Computed values

crystal & symmetry & case & method & result \\
\hline
Cu3Au-type TiIr₃ (111) surface & - & 6.6 Å slab & r²SCAN+rVV10 & surface formation energy 3.12 J/m² \\
hexagonal Ti₂SiN & P6₃/mmc & neutral Ti vacancy, 32-atom host supercell & DFT (PBEsol) & D(E) averaged from about 0.4 eV below to about 0.4 eV above E_F 0.423 states/eV per atom \\